Calculated properties

orthorhombic GaAl$_2$Mn$_6$V$_3$ (Immm) was studied in GGA-PBEsol (remark: doubtful), where its mixing enthalpy with respect to Fm-3m VMn$_2$Ga and Fm-3m VMn$_2$Al equals -1.329 meV atom⁻¹, its Poisson's ratio ν$_H$ in the Hill approximation equals 0.285, its polycrystalline longitudinal sound velocity equals 7.028 km s⁻¹, its polycrystalline shear wave velocity equals 3.855 km s⁻¹ and its θ$_D$^el equals 561.9 K.